Simulation summary

the BHF adsorbate on Rh(100) was studied in rev-vdW-DF2 (remark: this method missed its lab check; some starts fell apart, so it may be short-lived), where its formation energy (against BH3(g), HF(g) and H2(g)) equals -2.42 eV.
tetragonal LaCu2Si2 in I4/mmm, tetragonal was studied in r2SCAN with spin–orbit coupling (remark: not checked against measurements), where its product ρλ of resistivity and mean free path (constant mean free path, along a) equals 16.3 ×10⁻¹⁶ Ω m², its product ρλ of resistivity and mean free path (constant mean free path, along c) equals 13.4 ×10⁻¹⁶ Ω m² and its product ρλ of resistivity and mean free path (constant mean free path, averaged over directions) equals 15.2 ×10⁻¹⁶ Ω m².
Within PBEsol ΔSCF on r2SCAN+rVV10 geometries, an F atom (bonded to Si of the surface; one of 3 alike) of reacted ClF3 (split into Cl (on Si) and 3 × F (on Si)) on dimerized (100) surface of Si0.5Ge0.5 with (2×1) periodicity and one chlorine atom adsorbed on each dimer atom (coverage 0.82 per nm²) (remark: one random arrangement of the alloy; other products may be lower) is found to have a core-level F 1s binding energy (from the vacuum level of the adsorbate-free surface, calibrated to one measured line) of 691.75 eV.
N2H4* → NH2NH* + H* on Mo(321) precovered with 3.0 (CH3)3CN/nm² (1.67 nm² cell) was studied in RPBE//rev-vdW-DF2 (remark: the layer has a lower arrangement that the search missed; the search may have missed a lower arrangement of the layer), where its activation barrier from the adsorbed reactant equals 0.65 eV.
Within r2SCAN, an O atom (bonded to 1 In and 2 Ga; 2.78 Å from the defect) at an O vacancy (charge +2; the missing O was bonded to 1 In and 2 Ga; nearest metals Ga at 2.1 Å, In at 2.1 Å, Ga at 2.6 Å, Ga at 3.0 Å and In at 3.5 Å) in In-Ga-Zn oxide (amorphous, 1:4:1 metal atomic ratio) (remark: such values missed their lab check; a learned potential made the glass) is found to have a quadrupole coupling C_Q of ¹⁷O of 4.46 MHz and a field-gradient asymmetry η of 0.56.
A lattice Si atom given an initial recoil energy in hexagonal carborundum in P63mc, hexagonal (4H polytype, on one of the polytype's inequivalent sites, bonded to 4 C, 192-atom cell at 0 K, kicked about 3° off [11-20], 37° from pointing at a bonded neighbour, on a line that passes 0.2 Å from the Si atom 3.1 Å ahead, one trajectory after a recoil of 56.3 eV) was studied in PBEsol on r2SCAN geometries (remark: not checked against measurements), where its potential energy over the perfect crystal's (at the trajectory's highest frame) equals 41.40 eV.
An O atom (in C3H8AlO2; bonded to C and Al; accepting an H bond from O) of the adsorbed product of the step O-AlMe(OiPr)* + H2O → O-Al(OH)(OiPr)* + CH4 (earlier: AlMe2(OiPr) monomer binds at O-H and loses Me as CH4) on non-crystalline Ta2O5 carrying 4.7 OH per nm² of surface (coverage 0.79 per nm²) was studied in PBEsol ΔSCF on r2SCAN+rVV10 geometries (remark: its lab check passed, but had no case like this; one small patch, and a learned potential made the glass; the surface is metastable, as it has a lower form; the product may have lower forms), where its core-level O 1s binding energy (from the vacuum level of the adsorbate-free surface, calibrated to one measured line) equals 535.85 eV and its core-level O 1s binding-energy shift (relative to the substrate's own line) equals 0.51 eV.
Within B3LYP-D4/C-PCM, the second transition state in the aqueous cleavage of the Si-O bond of Si(OSiH3)3-OH (a cluster model of SiO2) by water (helped by F⁻) (3 further explicit waters, etchant at 1 mol/L, associative path; at this point: 2 H transfers) is found to have a Si-O distance (bond to the leaving group) of 1.801 Å and a magnitude of the imaginary frequency of 544 cm-1.
The As-Ca pair (As_N–Ca_Ga) in gallium mononitride (charge 0, spin 1/2, about C3v symmetry, nucleus: N with 4 Ga at 1.94 to 1.97 Å, 3.18 Å from the atom with the most spin, mean of 3 alike) was studied in r2SCAN on HSE06 geometries, where its quadrupole coupling eQVzz/h of ¹⁴N equals 0.50 MHz and its net spin on the atom (in its Voronoi cell) equals 0.063 electrons.
The C-H pair (C_Ge–H_i) in germanium (at the measured lattice, charge 0, spin 1/2, about C3v symmetry, nucleus: Ge with 1 H at 2.17 Å and 3 Ge at 2.41 to 2.42 Å, with the most spin) was studied in DD-PBE0 on HSE06 geometries (remark: the isotropic part lacks core polarization), where its isotropic ⁷³Ge hyperfine coupling a equals -50.5 MHz and its axial ⁷³Ge hyperfine coupling b (A∥ = a + 2b) equals -24.3 MHz.
the reaction Ir(CH2CHCHCH2)Cp(g) + 2/3 O2(g) → Ir(s) + CpH(g) + 5/6 CH2CHCHCH2(g) + 2/3 CO2(g) was studied in rev-vdW-DF2 (remark: this method missed its lab check, putting depositions too far uphill), where its electronic reaction energy equals -3.34 eV, its reaction free energy with each gas at 1 bar (200 °C) equals -4.09 eV, its reaction free energy with each gas at 1 bar (300 °C) equals -4.24 eV and its reaction free energy with each gas at 1 bar (400 °C) equals -4.39 eV.
Within r2SCAN+rVV10, the reaction H* + Br* → HBr(g) (recombinative desorption) at the two atoms of one dimer (Ge-H and Sn-Br) on Ge(001)-(2×1) with no spectator adsorbates around the reaction site (2.56 nm² cell) (remark: other bonds change too) is found to have a zero-point correction to the reaction energy (to the separated products) of -0.06 eV.
Within r2SCAN, an O atom (bonded to 2 In and 1 Ga; to 3 In and 1 Ga without the defect; 3.78 Å from the defect) at an O vacancy with one H 4.3 Å away (charge -1; as H on metal; the missing O was bonded to 2 In and 1 Ga; the metals nearest to the vacant site are In at 1.8 Å, In at 2.0 Å, In at 2.2 Å, In at 2.3 Å and In at 3.8 Å) in amorphous indium-gallium oxide (2:1 In:Ga) (remark: such values missed their lab check; a learned potential made the glass; it may ionize in a larger cell; metals trap two of the electrons, and in HSE06 such forms are almost never as stable as charge +1) is found to have a quadrupole coupling C_Q of ¹⁷O of 4.39 MHz and a field-gradient asymmetry η of 0.26.
The Ge-vacancy pair (Ge_Zr–V_O) in baddeleyite (zirconium(IV) oxide) (charge +1, spin 1/2, on the O site with 3 Zr at a mean 2.09 Å, about C1 symmetry) was studied in HSE06 (remark: this charge is never the stable one), where its net spin on all the Ge atoms equals 0.48 electrons, its net spin on all the O atoms equals 0.48 electrons and its net spin on all the Zr atoms equals 0.04 electrons.
Within LAK on r2SCAN geometries, an H atom (of a hydroxyl; nearest O at 1.006 and 1.57 Å; its O has Ga at 1.87 Å (which has 4 O), In at 2.16 Å (5 O)) at interstitial H (charge +1; as a hydroxyl; nearest metals Ga at 2.5 Å, Zn at 2.6 Å, Ga at 2.7 Å, In at 2.7 Å and In at 2.8 Å) in In-Ga-Zn oxide (amorphous, 1:1:2 metal atomic ratio) (remark: such values missed their lab check, which had only other elements; a learned potential made the glass; includes a lasting rearrangement of the glass) is found to have a quadrupole coupling C_Q of ²H of 0.169 MHz and a field-gradient asymmetry η of 0.09.
a single Sb adatom on bare cubic TaN(100), distorted was studied in rev-vdW-DF2 (remark: not checked against measurements; a soft, vacancy-free slab, unlike the real crystal), where its adsorption energy from the free atom (negative if bound) equals -3.105 eV.
CoSi2 in Fm-3m (fluorite-type structure, under a constant hydrostatic tension of 2 GPa, in shear on (001) along [110], other stresses relaxed, stress and strain counted from the hydrostatic state) was studied in r2SCAN, where its strain normal to the plane (at 1.4% shear strain) equals 0.0 %, its strain normal to the plane (at 3.5% shear strain) equals -0.1 %, its strain normal to the plane (at 7% shear strain) equals -0.3 % and its strain normal to the plane (at 10.5% shear strain) equals -0.8 %.
Within r2SCAN, Pt in an interstitial position (Pt_i) in rhombohedral barium metatitanate (remark: this charge state isn't settled) is found to have a distance from the Pt atom to its nearest neighbour, O (charge +6) of 1.92 Å and a distance from the Pt atom to its nearest neighbour, O (charge +1) of 2.03 Å.
Within r2SCAN+rVV10, the etch step *Ru + *OH + HCl(g) → *Ru-Cl + H2O(g) (HCl turning OH into H2O; once the site has reacted with 1 HCl) on bare RuO2(110) surface (1.18 nm² cell) (remark: not checked against measurements; a better way to the gas may need less; no saddle was found; r2SCAN+rVV10's magnetism here may be an artefact) is found to have an overall barrier (largest rise from any state to a later one, desorption included) of 2.48 eV.
A Pd dopant on a Si site (Pd_Si) in β-trisilicon tetranitride in P63/m, hexagonal (charge -1, spin 3/2, about Cs symmetry, nucleus: N with 2 Si at 1.68 Å and 1 Pd at 2.03 Å, 2.03 Å from the atom with the most spin) was studied in PBEsol on HSE06 geometries (remark: the ground state is unsure), where its isotropic ¹⁴N hyperfine coupling a equals 16.2 MHz, its axial ¹⁴N hyperfine coupling b (A∥ = a + 2b) equals 2.47 MHz, its quadrupole coupling eQVzz/h of ¹⁴N equals -1.87 MHz and its net spin on the atom (in its Voronoi cell) equals 0.281 electrons.
the displacement of one H2O from aqueous [Ti(H2O)6]³⁺ by SO4²⁻ to form [Ti(SO4)(H2O)5]⁺ (ligand, in any protonation state: sulfate) was studied in LC-ωPBE-D3(BJ)/SMD//B3LYP-D4 with no outer waters (remark: the same calculation in ωB97M-V/SMD missed its lab check; the method's mean absolute error on like measurements is 10.4 log units), where its log10 of the binding constant at 25 °C equals 16.7.
Ni(Me-amd)2/SiH3N(CH3)2 thermal ALD of NiSi on Ni/Si-terminated NiSi(010) (b < a < c setting) (doses: 10 Pa for 2 s then 100 Pa for 10 s, with 5 s purges, Me-amd: N,N'-dimethylacetamidinate) was studied in a mean-field microkinetic model on optB88-vdW//rev-vdW-DF2 (worse than guessing on published processes) (remark: this model missed its lab check; growth from the precursor alone may be false; the precursor already loosens a ligand as it lands; the model has no sink for the precursor's carbon, so any that stays limits growth; saturation is unsure, as dense layers rebuild the surface; unlimited, CVD-like growth from an endless supply of gas, off the film's composition, with solid C favoured), where its net Ni growth per cycle (200 °C) equals 1.3 atoms/nm² and its net Si growth per cycle (200 °C) equals 0.00 atoms/nm².
polar Pca2₁ Hf0.75Zr0.25O2 containing Ba on 6.25% of cation sites together with compensating O-site vacancies on 3.12% of O sites (stress-free, one quasi-random Hf23Zr7Ba2O62 cell) was studied in r2SCAN+rVV10, where its mean Bader charge of Ba equals 1.53 e, its mean Bader charge of Hf equals 2.72 e, its mean Bader charge of Zr equals 2.67 e and its mean Bader charge of O equals -1.36 e.
the reaction RuF5* → RuF4* + F* on Al-terminated RuAl(100) precovered with 11.2 F per nm² (1.07 nm² cell) was studied in r2SCAN+rVV10//rev-vdW-DF2 (remark: the same calculation in rev-vdW-DF2 missed its lab check on clean surfaces' barriers; the surface itself rearranges; the layer rearranges into a higher form than its reference, and a lower one may exist), where its activation barrier from the adsorbed reactant equals 0.60 eV, its reverse activation barrier from the separately adsorbed products equals 1.97 eV and its energy of the transition state less that on the clean surface, both relative to the gas equals 3.16 eV.
Zr substituting for one Al atom at a depth of 2.1 Å in Al/Ni-terminated NiAl(110) was studied in rev-vdW-DF2, where its height of Zr above the clean surface's top atoms equals -1.99 Å, its displacement of Zr from the lattice site equals 0.13 Å, its distance from Zr to the nearest Ni equals 2.50 Å, its distance from Zr to the nearest Al equals 2.93 Å, its Bader charge of Zr equals 1.31 e and its largest displacement of a host atom equals 0.21 Å.
Interstitial Co in diamond cubic Si in Fd-3m (charge +1, 2 unpaired electrons, no free-carrier scattering, 1e20 defects/cm³) was studied in r2SCAN + T-matrix and Boltzmann transport (remark: this method missed its lab check on dopants that give free carriers; leaves out scattering by the defect's spin or reorientation), where its reduction of the lattice thermal conductivity at 300 K equals 45 % and its added thermal resistivity at 300 K equals 5.0 m K/kW.
Within RPBE//rev-vdW-DF2, the reaction TiCpCl3(g) + 7/6 Si3H8(g) → TiSi2(s) + 3/2 SiCl2(g) + 5/2 C2H4(g) + 13/6 H2(g) (remark: this method missed its lab check, putting depositions too far uphill) is found to have an electronic reaction energy of 2.04 eV, a reaction free energy with each gas at 1 bar (200 °C) of -0.34 eV, a reaction free energy with each gas at 1 bar (300 °C) of -0.84 eV and a reaction free energy with each gas at 1 bar (400 °C) of -1.34 eV.
Within PBE0-D3(BJ)/SMD//B3LYP-D4, the aqueous cleavage of the Si-O bond of Si(OSiH3)2(OH)-OSiH3 (a cluster model of SiO2) by H3PO4 with H3O⁺ (3 further explicit waters, etchant at 1 mol/L, its parts already together, associative path) (remark: this method missed its lab check; in ωB97M-V/SMD it lies below a neighboring minimum, so is no barrier from that side) is found to have a Gibbs energy of the third transition state relative to the separated reactants (Si-O breaks, 25 °C) of 72.5 kJ/mol.
An O atom (bonded to 2 In and 1 Zn; 3.46 Å from the defect) at an O vacancy (charge +2; the missing O was bonded to 4 In; nearest metals In at 2.4 Å, In at 2.5 Å, In at 2.5 Å, In at 2.7 Å and Zn at 3.5 Å) in amorphous indium-zinc oxide (2:1 In:Zn) was studied in r2SCAN (remark: not checked against measurements; a learned potential made the glass; without the cell's charged background, about 0.2 eV higher per unit of positive charge; with the core hole its sign may differ), where its initial-state O 1s binding-energy shift (relative to its element's mean in the defect-free film) equals -0.26 eV and its initial-state O 1s binding-energy shift (relative to the same atom without the defect) equals 0.03 eV.
the reaction SiH3N(CH3)2* → SiH2N(CH3)2* + H* on Si-terminated Mo3Si(110) precovered with 7.4 Br per nm² (1.35 nm² cell) was studied in harmonic transition-state theory on r2SCAN+rVV10//rev-vdW-DF2 (remark: the same calculation in rev-vdW-DF2 missed its lab check on clean surfaces' barriers; getting through the layer probably has a higher barrier; may be too fast, as any rise to the separated fragments isn't counted), where its log10 of the forward rate constant in s⁻¹ (200 °C) equals 0.4, its log10 of the forward rate constant in s⁻¹ (300 °C) equals 1.9, its log10 of the forward rate constant in s⁻¹ (400 °C) equals 3.0 and its log10 of the reaction probability per collision from the gas (300 °C, if the layer doesn't block it) equals -10.7.
O on N's site next to S on N's site in BN in F-43m (charge 0) was studied in r2SCAN (remark: such values missed their lab check), where its initial-state N 1s binding-energy shift from the perfect crystal (mean over 2 atoms 2.2 Å from the defect's centre) equals 0.34 eV, its initial-state N 1s binding-energy shift from the perfect crystal (mean over 2 atoms 2.7 Å from the defect's centre) equals 0.28 eV, its initial-state N 1s binding-energy shift from the perfect crystal (mean over 2 atoms 3.2 Å from the defect's centre) equals -0.25 eV and its initial-state N 1s binding-energy shift from the perfect crystal (one atom 3.7 Å from the defect's centre) equals -2.25 eV.
An O atom (bonded to 4 Zn; 3.34 Å from the defect) at an O vacancy holding two H (charge 0; as two H on metals; the missing O was bonded to 1 Ga and 3 Zn; nearest metals Zn at 1.6 Å, Ga at 2.0 Å, Zn at 2.2 Å, Zn at 2.3 Å and Ga at 3.3 Å) in amorphous gallium-zinc oxide (1:5 Ga:Zn) was studied in HSE06 on r2SCAN geometries (remark: such values missed their lab check; a learned potential made the glass), where its quadrupole coupling C_Q of ¹⁷O equals 2.18 MHz.